We ran B3PW91 on orthorhombic CsRb₃TeSe (I2₁2₁2₁, No. 24) and found that its energy of mixing from CsRb3Te2 and CsRb3Se2 in the P-4m2 structure is 5.863 meV/atom.